Simulation summary

HSE06 on r²SCAN geometries run on InGaZnO₄ quenched into the amorphous state at 270 K ps⁻¹, O atom (bonded to 1 In, 1 Ga and 2 Zn; 3.18 Å from the defect) at an O vacancy holding one H (charge +1; as H on metal; the missing O was bonded to 1 In and 3 Zn; nearest metals Zn at 1.9 Å, Zn at 2.3 Å, In at 2.6 Å, Zn at 2.9 Å and Ga at 3.2 Å) (remark: such values missed their lab check; a learned potential made the glass; includes a lasting rearrangement of the glass) finished: ¹⁷O QCC (C_Q) = 2.76 MHz